Computed values

[r2SCAN] CaYH3F in R3m: average volume per atom = 12.6 Å^3/atom
[rev-vdW-DF2] cyanogen chloride in Pmmn, #59: total magnetic moment per atom = 0.00 μ_B/atom
[r2SCAN] CaCO3 in R32: formation enthalpy = -2.41 eV per atom; vs experiment: CaCO3 (limestone (calcite), R-3c): formation enthalpy = -1206.9 kJ/mol (298.15 K)
[r2SCAN+rVV10] PbTlTeBr in Cmcm, #63: calculated direct gap Eg^dir = 1.24 eV